When thiospinel Ir2CuS4 (Fd-3m) is calculated with r²SCAN, the G-modulus is 50.5 GPa, the Young's modulus E is 133 GPa, the lateral contraction ratio ν is 0.32, the density is 8.00 g cm⁻³, the bulk modulus is 125 GPa and the universal anisotropy factor A_U is 0.00. In experiments on it, the density is 7.84 g/cm³ (cuproiridisite). We ran r²SCAN on Ga2Au4ScY (R-3m) and found that its G-modulus is 12.6 GPa, its Young's modulus E is 36.3 GPa, its lateral contraction ratio ν is 0.44, its density is 11.7 g cm⁻³, its bulk modulus is 102 GPa and its universal anisotropy factor A_U is 2.2. We ran r²SCAN on ZnPdBa (P-6m2) and found that its G-modulus is 18.8 GPa, its Young's modulus E is 49.8 GPa, its lateral contraction ratio ν is 0.33, its density is 6.43 g cm⁻³, its bulk modulus is 46.5 GPa and its universal anisotropy factor A_U is 0.26. When LaCa3Te4 (Cmmm) is calculated with r²SCAN+rVV10, the G-modulus is 27.5 GPa, the Young's modulus E is 68.7 GPa, the lateral contraction ratio ν is 0.25, the density is 4.95 g cm⁻³, the bulk modulus is 45.9 GPa and the universal anisotropy factor A_U is 1.3.